Simulation summary

With r2SCAN+D3(BJ), we obtain for GeSiW (space group Cmme, #67) (2 + 2 superlattice) a calculated band gap of 0.00 eV.
Calculations on NaLiTaNbO6 (space group R3) (1 + 1 superlattice) with MACE-MPA-0+D3(BJ) (machine-learned potential) yield a ΔH_f of -2.75 eV per atom.
Calculations on AsCoMn (space group F4̄3m, #216) with GGA-PBE yield a V/N of 14.2 Å³/atom.
Calculations on a sheet of CdSc₂Se₄ with GGA-PBE yield an electron affinity χ of 4.12 eV.
With GFN1-xTB (tight binding), we obtain for AlInPAs (space group R3m) a V/N of 23.7 Å³/atom.
Calculations on S₂SeTeZn₄ (space group P4̄m2, #115) (3 + 3 superlattice) with GGA-PBEsol yield a V/N of 22.0 Å³/atom.
With GW (G0W0@PBE), we obtain for AlAs₂Ga (space group R3m, #160) a calculated band gap of 1.61 eV.
With PET-OMat-S (machine-learned potential), we obtain for CN₂Nb₂Ta₂ (space group I4̄m2, #119) (1 + 1 superlattice) an elastic stiffness constant C44 of 151.6 GPa and a highest zone-center phonon frequency of the computed cell of 650.7 cm-1.